Computed values

Ca₂CuFeO₃S [P4/nmm, No. 129]
functional: r²SCAN
density: 4.30 g/cm³
energy above competing phases: 15 meV/atom
cohesive energy: 5.14 eV/atom

CaHfO [F4̄3m, No. 216]
functional: r²SCAN
density: 7.51 g/cm³
energy above competing phases: 544 meV/atom
cohesive energy: 5.36 eV/atom
states at Fermi level: 0.36 per eV per atom

Rb₅K₄Pt₂C₄I₅ [C2, No. 5]
functional: r2SCAN+rVV10
density: 3.72 g/cm³
energy above competing phases: 41 meV/atom
cohesive energy: 3.79 eV/atom

Hf3TiN5 [Cmc21]
functional: r²SCAN
density: 10.60 g/cm³
energy above competing phases: 40 meV/atom
cohesive energy: 7.15 eV/atom
states at Fermi level: 0.13 per eV per atom